Simulation summary

Calculations on Ge on Si's site next to a vacancy of Si in 4H-SiC [P63mc] (on the hexagonal site of Si and the hexagonal site of Si, net spin 3 μB at charge -1 and 2 μB at charge -2, in a metastable form at charge -2) with HSE06 + one-dimensional multiphonon theory (remark: the spin is unsure; the pair isn't bound at some charges; from an extrapolated curve; such values missed their lab check badly, and real capture can be far faster) yield a direct multiphonon capture cross-section at 300 K (electron capture at charge -1) of 3.4e-18 cm², a direct multiphonon capture cross-section at 150 K (electron capture at charge -1) of 8.6e-19 cm², a direct multiphonon capture cross-section at 450 K (electron capture at charge -1) of 7e-18 cm², a direct multiphonon capture coefficient at 300 K (electron capture at charge -1) of 6.7e-11 cm³/s and an activation energy of the capture cross-section near 300 K (electron capture at charge -1) of 0.05 eV.